Formula  System  Functional  Remark  Calculated shift in bandgap energy from the undoped to the doped crystal (host-like band edges) [eV]
c-Ge (Fd-3m) at a substitutional C doping level of 3.4×10²⁰ cm⁻³ (atomic fraction 0.781%)  periodic array of neutral dopants, at the undoped r2SCAN lattice, no spin-orbit coupling, conduction band edge taken at L  TASK on r²SCAN geometries  the same calculation in HSE06 missed its lab check; other states lie between the host-like edges; the band edge that is followed isn't the host's outermost in this method  -0.060
4H-SiC (P63mc) doped with boron to 1.0×10²¹ cm⁻³ (2.08% of the silicon sites)  periodic array of neutral dopants, site beside 4 C (hexagonal), at the undoped r2SCAN lattice, site symmetry 3m, no spin-orbit coupling  r²SCAN  the same calculation in HSE06 missed its lab check; another form is close in energy, and other methods may prefer it  -0.026
Se-doped InP (F-43m, 3.1×10²⁰ cm⁻³, 1.56% of P sites substituted)  periodic array of neutral dopants, at the undoped r2SCAN+rVV10 lattice, no spin-orbit coupling  TASK on r²SCAN geometries  the same calculation in HSE06 missed its lab check  -0.031
beta-Ga₂O₃ (C2/m) containing 1.6×10²¹ chlorine atoms per cubic centimeter in place of 2.78% of its oxygen atoms  periodic array of neutral dopants, site beside 3 Ga (1 of them tetrahedral), at the undoped r2SCAN lattice, site symmetry m, no spin-orbit coupling  TASK on r²SCAN geometries  the same calculation in HSE06 missed its lab check  -0.051
beta-Ga₂O₃ (C2/m) containing 1.6×10²¹ cerium atoms per cubic centimeter in place of 4.17% of its gallium atoms  periodic array of neutral dopants, site beside 6 O, at the undoped r2SCAN lattice, site symmetry m, no spin-orbit coupling  TASK on r²SCAN geometries  the same calculation in HSE06 missed its lab check; dopant states pin the Fermi level, so the carrier count is an estimate  0.161
SnO2 (P42/mnm) with H on 2.08% of the O sites (1.1×10²¹ cm⁻³)  periodic array of neutral dopants, at the undoped r2SCAN lattice, no spin-orbit coupling  HSE06 on r²SCAN geometries  this method missed its lab check  0.170
SnO2 (P42/mnm) with Hf on 6.25% of the Sn sites (1.7×10²¹ cm⁻³)  periodic array of neutral dopants, at the undoped r2SCAN lattice, no spin-orbit coupling  HSE06 on r²SCAN geometries  this method missed its lab check  0.234
Se-doped InAs (F-43m, 2.8×10²⁰ cm⁻³, 1.56% of As sites substituted)  periodic array of neutral dopants, at the undoped r2SCAN+rVV10 lattice, no spin-orbit coupling  LAK on r²SCAN geometries  the same calculation in HSE06 missed its lab check  -0.016
InGaZnO4 (R3m) with Nb on 11.1% of the In sites (1.4×10²¹ cm⁻³)  crystal with Ga and Zn in separate layers, periodic array of neutral dopants, at the undoped r2SCAN lattice, site symmetry m, no spin-orbit coupling  HSE06 on r²SCAN geometries  this method missed its lab check; another form is close in energy, and other methods may prefer it  -0.057
Te-substituted Ge (Fd-3m, dopant site fraction 3.12%, dopant density 1.4×10²¹ cm⁻³)  periodic array of neutral dopants, at the undoped r2SCAN lattice, no spin-orbit coupling, conduction band edge taken at L  HSE06 on r²SCAN geometries  this method missed its lab check; the band edge that is followed isn't the host's outermost in this method  -0.015
Si-doped β-Ga₂O₃ (C2/m, 2.5% of Ga sites substituted, 9.5×10²⁰ cm⁻³)  periodic array of neutral dopants, site beside 4 O, at the undoped r2SCAN lattice, no spin-orbit coupling  HSE06 on r²SCAN geometries  this method missed its lab check  -0.107
GaAs (F-43m) with Sn on 6.25% of the Ga sites (1.4×10²¹ cm⁻³)  periodic array of neutral dopants, at the undoped r2SCAN lattice, no spin-orbit coupling  r²SCAN  the same calculation in HSE06 missed its lab check  -0.044
InGaZnO4 (R3m) with Ti on 11.1% of the Ga sites (1.4×10²¹ cm⁻³)  crystal with Ga and Zn in separate layers, periodic array of neutral dopants, at the undoped r2SCAN lattice, no spin-orbit coupling  r²SCAN  the same calculation in HSE06 missed its lab check  0.146
cubic SiC (3C, F-43m) with 3.7% of the carbon atoms replaced by arsenic (1.8×10²¹ cm⁻³)  periodic array of neutral dopants, at the undoped r2SCAN lattice, no spin-orbit coupling  r²SCAN  the same calculation in HSE06 missed its lab check  -0.261
SnO2 (P42/mnm) with F on 1.56% of the O sites (8.6×10²⁰ cm⁻³)  periodic array of neutral dopants, at the undoped r2SCAN lattice, no spin-orbit coupling  r²SCAN  the same calculation in HSE06 missed its lab check  -0.051
S-doped SnO₂ (P42/mnm, 3.12% of O sites substituted, 1.7×10²¹ cm⁻³)  periodic array of neutral dopants, at the undoped r2SCAN lattice, site symmetry m, no spin-orbit coupling  HSE06 on r²SCAN geometries  this method missed its lab check; another form is close in energy, and other methods may prefer it; other states lie between the host-like edges  0.311
SiGe (F-43m) with C on 0.926% of the Ge sites (2.2×10²⁰ cm⁻³)  ordered alloy, periodic array of neutral dopants, at the undoped r2SCAN lattice, no spin-orbit coupling  r²SCAN  the same calculation in HSE06 missed its lab check  -0.002
R3m InGaZnO₄ with 25% of the Zn atoms replaced by Be (3.1×10²¹ cm⁻³)  crystal with Ga and Zn in separate layers, periodic array of neutral dopants, at the undoped r2SCAN lattice, no spin-orbit coupling  TASK on r²SCAN geometries  the same calculation in HSE06 missed its lab check  0.225
WS₂ (2H polytype, P63/mmc) containing 5.7×10²⁰ Ta atoms per cm³ on 3.12% of its W lattice sites  bulk layered crystal, periodic array of neutral dopants, at the undoped r2SCAN+rVV10 lattice, no spin-orbit coupling  LAK on r²SCAN+rVV10 geometries  the same calculation in HSE06 missed its lab check  -0.041
F-doped β-Ga₂O₃ (C2/m, 1.11% of O sites substituted, 6.3×10²⁰ cm⁻³)  periodic array of neutral dopants, site beside 3 Ga (1 of them tetrahedral), at the undoped r2SCAN lattice, site symmetry m, no spin-orbit coupling  r²SCAN  the same calculation in HSE06 missed its lab check; another form is close in energy, and other methods may prefer it  -0.041
WS₂ (2H polytype, P63/mmc) containing 7.7×10²⁰ Nb atoms per cm³ on 4.17% of its W lattice sites  bulk layered crystal, periodic array of neutral dopants, at the undoped r2SCAN+rVV10 lattice, no spin-orbit coupling  r²SCAN on r²SCAN+rVV10 geometries  the same calculation in HSE06 missed its lab check  -0.045
InGaZnO4 (R3m) with Si on 25% of the Ga sites (3.1×10²¹ cm⁻³)  crystal with Ga and Zn in separate layers, periodic array of neutral dopants, at the undoped r2SCAN lattice, no spin-orbit coupling  TASK on r²SCAN geometries  the same calculation in HSE06 missed its lab check  -0.062
Si (Fd-3m) with Tl on 1.56% of the Si sites (7.7×10²⁰ cm⁻³)  periodic array of neutral dopants, at the undoped r2SCAN lattice, no spin-orbit coupling  r²SCAN  the same calculation in HSE06 missed its lab check  -0.187
Bi-doped GaAs (F-43m, 6.9×10²⁰ cm⁻³, 3.12% of As sites substituted)  periodic array of neutral dopants, at the undoped r2SCAN lattice, no spin-orbit coupling  r²SCAN  the same calculation in HSE06 missed its lab check  -0.067
B-substituted Si (Fd-3m, dopant site fraction 3.12%, dopant density 1.5×10²¹ cm⁻³)  periodic array of neutral dopants, at the undoped r2SCAN lattice, no spin-orbit coupling  r²SCAN  the same calculation in HSE06 missed its lab check  -0.017
Ia-3 In₂O₃ with 9.5×10²⁰ F atoms/cm³ occupying 2.08% of the O positions  periodic array of neutral dopants, at the undoped r2SCAN lattice, no spin-orbit coupling  HSE06 on r²SCAN geometries  this method missed its lab check  -0.136
beta-Ga₂O₃ (C2/m) containing 1.6×10²¹ boron atoms per cubic centimeter in place of 4.17% of its gallium atoms  periodic array of neutral dopants, site beside 4 O, at the undoped r2SCAN lattice, site symmetry m, no spin-orbit coupling  TASK on r²SCAN geometries  the same calculation in HSE06 missed its lab check; another form is close in energy, and other methods may prefer it; other states lie between the host-like edges  -0.007
Se-doped GaAs (F-43m, 8.1×10²⁰ cm⁻³, 3.7% of As sites substituted)  periodic array of neutral dopants, at the undoped r2SCAN lattice, no spin-orbit coupling  TASK on r²SCAN geometries  the same calculation in HSE06 missed its lab check  -0.073
Sb-doped SiGe (F-43m, 7.3×10²⁰ cm⁻³, 3.12% of Ge sites substituted)  ordered alloy, periodic array of neutral dopants, at the undoped r2SCAN lattice, no spin-orbit coupling  r²SCAN  the same calculation in HSE06 missed its lab check  -0.013
SiGe (F-43m) with Sb on 0.926% of the Ge sites (2.2×10²⁰ cm⁻³)  ordered alloy, periodic array of neutral dopants, at the undoped r2SCAN lattice, no spin-orbit coupling  LAK on r²SCAN geometries  the same calculation in HSE06 missed its lab check  -0.010
Al-doped SiGe (F-43m, 3.7×10²⁰ cm⁻³, 1.56% of Si sites substituted)  ordered alloy, periodic array of neutral dopants, at the undoped r2SCAN lattice, no spin-orbit coupling  r²SCAN  the same calculation in HSE06 missed its lab check  -0.035
Si-doped GaAs (F-43m, 8.1×10²⁰ cm⁻³, 3.7% of Ga sites substituted)  periodic array of neutral dopants, at the undoped r2SCAN lattice, no spin-orbit coupling  HSE06 on r²SCAN geometries  this method missed its lab check  -0.158